crystal; space group; method; remark; bulk modulus [GPa]; experiment
LiAsSe2; C2/m, No. 12; PET-OMAD-S (machine-learned potential); -; 28; -
InAlPSb; P3m1, No. 156; PET-OMat-S (machine-learned potential); -; 52; -
Tl3BrI2; P4/mmm, No. 123; GGA-PBEsol; -; 24; -
In2AuSb3; P-3m1, No. 164; MACE-MPA-0 (machine-learned potential); -; 43; -
trigonal Se; P3221; AM05; -; 20; bulk modulus 9.1 GPa (hexagonal, 298 K)
Al7N2P3As2; Imm2, No. 44; PET-OMat-S (machine-learned potential); -; 94; -
Cd2SSe; P4/mmm; GGA-PBEsol; -; 79; -
CaMgGe; F-43m, No. 216; LDA; -; 48; -
Li2AgSn; Fm-3m, No. 225; LDA; -; 55; -
elpasolite cesium sodium yttrium chloride; -; GGA-PBEsol; -; 21; -
2H-tungsten ditelluride; P63/mmc, No. 194; LDA+SOC; -; 45; -
CrFe3; R-3m, No. 166; PET-OMat-S (machine-learned potential); not the ground state; 99; -
SnGeSiN4; Pm, No. 6; PET-OMat-S (machine-learned potential); -; 145; -
CaZnO2; R3m, No. 160; MACE-MPA-0+D3(BJ) (machine-learned potential); -; 97; -
Y2NiMnO6; P-6m2; MACE-MPA-0 (machine-learned potential); -; 140; -
Mg2AsBr; R3m, No. 160; GGA-PBE; -; 21; -